Q: What does HSE06 on r²SCAN geometries give for GaN:Si (P63mc, [Si] = 2.7×10²¹ cm⁻³, 6.25% of Ga sites) (periodically repeated neutral dopants, lattice constants fixed at the undoped r2SCAN values, no SOC) (remark: not checked against measurements)?
A: The EV(doped) − EV(undoped) with the host cores aligned is -0.085 eV, the Bloch spectral weight of the VB edge is 85 %, the fraction of the valence band edge state on silicon is 0.3 %, the energy shift of the bottom of the conduction band on doping, with the cores of the host atoms lined up is -0.359 eV, the unfolded weight at the conduction band edge Ec is 97 % and the fraction of the conduction band edge state on silicon is 3.0 %.

Task: estimate the TASK on r²SCAN geometries result for ZnO (P63mc) with Y on 2.78% of the Zn sites (1.2×10²¹ cm⁻³) (periodic array of neutral dopants, at the undoped r2SCAN lattice, no spin-orbit coupling) (remark: not checked against measurements).
Answer: EV(doped) − EV(undoped) with the host cores aligned -0.013 eV, Bloch spectral weight of the VB edge 90 %, fraction of the valence band edge state on yttrium 0.1 %, energy shift of the bottom of the conduction band on doping, with the cores of the host atoms lined up -0.017 eV, unfolded weight at the conduction band edge Ec 96 % and fraction of the conduction band edge state on yttrium 1.5 %

Task: estimate the r2SCAN result for 3C-SiC (space group F-43m) doped with 3.0×10²¹ cm⁻³ P occupying 6.25% of the Si sites (periodically repeated neutral dopants, lattice constants fixed at the undoped r2SCAN values, no SOC) (remark: not checked against measurements).
Answer: EV(doped) − EV(undoped) with the host cores aligned -0.100 eV, Bloch spectral weight of the VB edge 98 %, fraction of the valence band edge state on phosphorus 1.7 %, energy shift of the bottom of the conduction band on doping, with the cores of the host atoms lined up -0.105 eV, unfolded weight at the conduction band edge Ec 99 % and fraction of the conduction band edge state on phosphorus 7.8 %

Q: What does TASK on r²SCAN geometries give for Ge (Fd-3m) with Ga on 1.85% of the Ge sites (8.1×10²⁰ cm⁻³) (periodic array of neutral dopants, at the undoped r2SCAN lattice, no spin-orbit coupling, conduction band edge taken at L) (remark: not checked against measurements)?
A: The EV(doped) − EV(undoped) with the host cores aligned is 0.116 eV, the Bloch spectral weight of the VB edge is 97 %, the fraction of the valence band edge state on gallium is 3.0 %, the energy shift of the bottom of the conduction band on doping, with the cores of the host atoms lined up is 0.073 eV, the unfolded weight at the conduction band edge Ec is 98 % and the fraction of the conduction band edge state on gallium is 0.9 %.

Q: What does HSE06 on r²SCAN geometries give for Ga-substituted SiGe (F-43m, Si-site dopant fraction 6.25%, dopant concentration 1.5×10²¹ cm⁻³) (neutral dopants arranged periodically in an ordered alloy, fixed undoped r2SCAN cell, without spin-orbit interaction) (remark: not checked against measurements)?
A: The EV(doped) − EV(undoped) with the host cores aligned is 0.198 eV, the Bloch spectral weight of the VB edge is 95 %, the fraction of the valence band edge state on gallium is 5.6 %, the energy shift of the bottom of the conduction band on doping, with the cores of the host atoms lined up is 0.089 eV, the unfolded weight at the conduction band edge Ec is 99 % and the fraction of the conduction band edge state on gallium is 2.6 %.

Q: What does LAK on r²SCAN geometries give for B-doped Ge (Fd-3m, 3.12 at.% substitutional B, 1.4×10²¹ cm⁻³) (neutral dopants in a periodic supercell, undoped r2SCAN lattice parameters, without SOC, CBM taken at L) (remark: not checked against measurements)?
A: The EV(doped) − EV(undoped) with the host cores aligned is 0.106 eV, the Bloch spectral weight of the VB edge is 98 %, the fraction of the valence band edge state on boron is 2.7 %, the energy shift of the bottom of the conduction band on doping, with the cores of the host atoms lined up is 0.039 eV, the unfolded weight at the conduction band edge Ec is 97 % and the fraction of the conduction band edge state on boron is 2.1 %.

Q: What does TASK on r²SCAN geometries give for Tl-substituted In2O3 (Ia-3, 3.12% of In atoms replaced, dopant density 9.5×10²⁰ cm⁻³) (neutral dopant in a periodic supercell, site coordinated by 6 O, undoped r2SCAN lattice parameters, site symmetry 2, without SOC) (remark: not checked against measurements; another form is close in energy, and other methods may prefer it)?
A: The EV(doped) − EV(undoped) with the host cores aligned is 0.006 eV, the Bloch spectral weight of the VB edge is 99 %, the fraction of the valence band edge state on thallium is 1.2 %, the energy shift of the bottom of the conduction band on doping, with the cores of the host atoms lined up is -0.126 eV, the unfolded weight at the conduction band edge Ec is 97 % and the fraction of the conduction band edge state on thallium is 7.1 %.

Q: What does LAK on r²SCAN geometries give for SnO2 (P42/mnm) doped on the O site at an atomic ratio H/(H+O) of 2.08% (1.1×10²¹ cm⁻³) (periodically repeated neutral dopants, lattice constants fixed at the undoped r2SCAN values, no SOC) (remark: not checked against measurements)?
A: The EV(doped) − EV(undoped) with the host cores aligned is -0.050 eV, the Bloch spectral weight of the VB edge is 95 %, the fraction of the valence band edge state on hydrogen is 0.0 %, the energy shift of the bottom of the conduction band on doping, with the cores of the host atoms lined up is 0.198 eV, the unfolded weight at the conduction band edge Ec is 94 % and the fraction of the conduction band edge state on hydrogen is 1.9 %.

Task: estimate the LAK on r²SCAN geometries result for 4H-SiC (P63mc) with As on 0.781% of the C sites (3.8×10²⁰ cm⁻³) (periodic array of neutral dopants, site beside 4 Si (hexagonal), at the undoped r2SCAN lattice, site symmetry 3m, no spin-orbit coupling) (remark: not checked against measurements; another form is close in energy, and other methods may prefer it).
Answer: EV(doped) − EV(undoped) with the host cores aligned 0.014 eV, Bloch spectral weight of the VB edge 98 %, fraction of the valence band edge state on arsenic 2.0 %, energy shift of the bottom of the conduction band on doping, with the cores of the host atoms lined up -0.066 eV, unfolded weight at the conduction band edge Ec 90 % and fraction of the conduction band edge state on arsenic 1.0 %

Task: estimate the TASK on r²SCAN geometries result for Mg-doped InAs (F-43m, 2.8×10²⁰ cm⁻³, 1.56% of In sites substituted) (periodic doping, neutral charge state, lattice vectors held at pristine r2SCAN+rVV10 values, SOC off) (remark: not checked against measurements).
Answer: EV(doped) − EV(undoped) with the host cores aligned 0.017 eV, Bloch spectral weight of the VB edge 99 %, fraction of the valence band edge state on magnesium 0.1 %, energy shift of the bottom of the conduction band on doping, with the cores of the host atoms lined up 0.057 eV, unfolded weight at the conduction band edge Ec 98 % and fraction of the conduction band edge state on magnesium 0.2 %

Task: estimate the LAK on r²SCAN geometries result for Mg-substituted InAs (F-43m, In-site dopant fraction 6.25%, dopant concentration 1.1×10²¹ cm⁻³) (periodic doping, neutral charge state, lattice vectors held at pristine r2SCAN+rVV10 values, SOC off) (remark: not checked against measurements).
Answer: EV(doped) − EV(undoped) with the host cores aligned 0.050 eV, Bloch spectral weight of the VB edge 99 %, fraction of the valence band edge state on magnesium 0.5 %, energy shift of the bottom of the conduction band on doping, with the cores of the host atoms lined up 0.187 eV, unfolded weight at the conduction band edge Ec 96 % and fraction of the conduction band edge state on magnesium 0.9 %

Task: estimate the TASK on r²SCAN geometries result for InGaZnO4 (R3m) with Y on 25% of the Ga sites (3.1×10²¹ cm⁻³) (crystal with Ga and Zn in separate layers, periodic array of neutral dopants, at the undoped r2SCAN lattice, no spin-orbit coupling) (remark: not checked against measurements).
Answer: EV(doped) − EV(undoped) with the host cores aligned 0.012 eV, Bloch spectral weight of the VB edge 94 %, fraction of the valence band edge state on yttrium 0.6 %, energy shift of the bottom of the conduction band on doping, with the cores of the host atoms lined up 0.212 eV, unfolded weight at the conduction band edge Ec 89 % and fraction of the conduction band edge state on yttrium 2.6 %

Q: What does r2SCAN give for P-doped Si3Ge (P-4m2) with 4.17% of the Si sites substituted (1.5×10²¹ cm⁻³) (ordered alloy, periodic array of neutral dopants, site beside 4 Si, at the undoped r2SCAN lattice, site symmetry -42m, no spin-orbit coupling) (remark: not checked against measurements; another form is close in energy, and other methods may prefer it)?
A: The EV(doped) − EV(undoped) with the host cores aligned is -0.101 eV, the Bloch spectral weight of the VB edge is 98 %, the fraction of the valence band edge state on phosphorus is 2.5 %, the energy shift of the bottom of the conduction band on doping, with the cores of the host atoms lined up is -0.045 eV, the unfolded weight at the conduction band edge Ec is 100 % and the fraction of the conduction band edge state on phosphorus is 2.1 %.

Q: What does HSE06 on r²SCAN geometries give for diamond (Fd-3m) with N on 1.56% of the C sites (2.8×10²¹ cm⁻³) (periodic array of neutral dopants, at the undoped r2SCAN lattice, site symmetry 3m, no spin-orbit coupling) (remark: not checked against measurements)?
A: The EV(doped) − EV(undoped) with the host cores aligned is -0.034 eV, the Bloch spectral weight of the VB edge is 96 %, the fraction of the valence band edge state on nitrogen is 3.6 %, the VBM exchange splitting ΔEex (minority − majority) is 0.048 eV, the energy shift of the bottom of the conduction band on doping, with the cores of the host atoms lined up is -0.099 eV and the unfolded weight at the conduction band edge Ec is 78 %.

Q: What does LAK on r²SCAN geometries give for Si (Fd-3m) with Bi on 3.12% of the Si sites (1.5×10²¹ cm⁻³) (periodic array of neutral dopants, at the undoped r2SCAN lattice, no spin-orbit coupling) (remark: not checked against measurements)?
A: The EV(doped) − EV(undoped) with the host cores aligned is -0.034 eV, the Bloch spectral weight of the VB edge is 97 %, the fraction of the valence band edge state on bismuth is 7.0 %, the energy shift of the bottom of the conduction band on doping, with the cores of the host atoms lined up is -0.177 eV, the unfolded weight at the conduction band edge Ec is 82 % and the fraction of the conduction band edge state on bismuth is 11 %.

Q: What does LAK on r²SCAN geometries give for Si-doped InP (F-43m, 7.3×10²⁰ cm⁻³, 3.7% of P sites substituted) (periodic doping, neutral charge state, lattice vectors held at pristine r2SCAN+rVV10 values, SOC off) (remark: not checked against measurements)?
A: The EV(doped) − EV(undoped) with the host cores aligned is 0.209 eV, the Bloch spectral weight of the VB edge is 78 %, the fraction of the valence band edge state on silicon is 9.9 %, the energy shift of the bottom of the conduction band on doping, with the cores of the host atoms lined up is 0.081 eV, the unfolded weight at the conduction band edge Ec is 96 % and the fraction of the conduction band edge state on silicon is 0.7 %.